Computed values

r2SCAN run on Mn3GaH (No. 99) finished: formation energy from the elements = -0.17 eV atom⁻¹
rev-vdW-DF2 run on NaZn4P3 (R-3m) finished: formation energy from the elements = -0.29 eV atom⁻¹
r2SCAN run on BiPO4 (No. 88) finished: formation energy from the elements = -2.04 eV atom⁻¹ [expt.: BiPO4 (monoclinic, P21/c): formation enthalpy -1173 kJ/mol]
r2SCAN run on Ta2N3 (No. 12) finished: formation energy from the elements = -1.13 eV atom⁻¹
r2SCAN+rVV10 run on Ta2Ni3 (No. 129) finished: formation energy from the elements = -0.29 eV atom⁻¹
r2SCAN+D3 run on Lu3H2O3I (No. 160) finished: formation energy from the elements = -2.54 eV atom⁻¹
r2SCAN run on LaMg2Al (No. 216) finished: formation energy from the elements = -0.21 eV atom⁻¹
r2SCAN+rVV10 run on CsCuIn2S4 (I-4m2) finished: formation energy from the elements = -0.90 eV atom⁻¹
r2SCAN run on K3Ag2Au2Se2 (No. 164) finished: formation energy from the elements = -0.63 eV atom⁻¹
r2SCAN run on Nb3Ru (P4/mmm) finished: formation energy from the elements = -0.25 eV atom⁻¹
r2SCAN run on LiRhH (No. 123) finished: formation energy from the elements = -0.22 eV atom⁻¹
r2SCAN+rVV10 run on RbNaNb2O6 (No. 146) finished: formation energy from the elements = -2.75 eV atom⁻¹
HSE06 run on TlAsO4 (I-4) finished: formation energy from the elements = -0.95 eV atom⁻¹
r2SCAN run on Li5MgSi2 (No. 115) finished: formation energy from the elements = -0.25 eV atom⁻¹
HSE06 run on Li10Hf2MoN8 (No. 11) finished: formation energy from the elements = -0.95 eV atom⁻¹
r2SCAN run on YZrTaO6 (No. 9) finished: formation energy from the elements = -3.59 eV atom⁻¹